Crystal & System & Functional & Remark & Result \\
\hline
SiH(NMe2)3 adsorbed on TiN(111), with a full layer of O in the places of the next N & intact molecule, surface coverage 1.08 nm^-2 & vdW-DF2 & an idealized termination; at best metastable, as a reacted form is lower in r2SCAN+rVV10; a bond of the surface opens & shortest bond from adsorbate N to surface Ti 2.32 Å \\
N2H4 adsorbed on bare C54-TiSi2(001) & coverage 0.64 per nm², intact & rev-vdW-DF2 & the thin slab distorts; the surface is metastable, as it has a lower form & shortest bond from adsorbate N to surface Ti 2.23 Å \\
HNMe2 adsorbed on fluorinated rutile TiO2(110), with 5.2 terminal F and 5.2 bridging F per nm² & intact molecule, surface coverage 0.87 nm^-2 & r2SCAN+rVV10 & the surface is metastable, as it has a lower form & shortest bond from adsorbate N to surface Ti 2.34 Å; maximum change in C–N bond length upon adsorption 0.029 Å; maximum change in C–H bond length upon adsorption -0.010 Å \\
N$_2$ on the bare titanium (0001) surface & intact molecule, surface coverage 0.84 nm^-2 & r2SCAN+rVV10 & the slab's magnetism is unchecked; the slab's magnetism is probably much exaggerated & shortest bond from adsorbate N to surface Ti 1.94 Å; maximum change in N–N bond length upon adsorption 0.246 Å \\